an isolated system of one neutral helium atom and one neutral antimony atom (best candidate found for the electronic ground state) was studied in scalar-relativistic r²SCAN, where its highest occupied orbital energy (0.1 Å apart) equals -6.69 eV, its highest occupied orbital energy (0.125 Å apart) equals -6.65 eV, its highest occupied orbital energy (0.15 Å apart) equals -6.64 eV, its highest occupied orbital energy (0.2 Å apart) equals -6.53 eV, its highest occupied orbital energy (0.25 Å apart) equals -6.24 eV and its highest occupied orbital energy (0.3 Å apart) equals -6.08 eV.

Within scalar-relativistic r²SCAN, an isolated system of one neutral magnesium atom and one neutral aluminum atom (best candidate found for the electronic ground state) is found to have a highest occupied orbital energy (1.4 Å apart) of -4.99 eV, a highest occupied orbital energy (1.5 Å apart) of -4.96 eV, a highest occupied orbital energy (1.6 Å apart) of -4.77 eV, a highest occupied orbital energy (1.8 Å apart) of -4.41 eV, a highest occupied orbital energy (2 Å apart) of -4.14 eV and a highest occupied orbital energy (2.2 Å apart) of -4.03 eV.